Computed values

With r²SCAN, we obtain for the Σ5 (210)[001] symmetric tilt GB in CsCl-type NiAl with P on Al sites (solute coverage of 2.73 nm⁻²) a shortest P-Ni distance of 2.25 Å, a shortest P-Al distance of 2.80 Å, a Bader charge of the P solute of -0.60 e and an expansion normal to the boundary, relative to the clean one of -0.06 Å.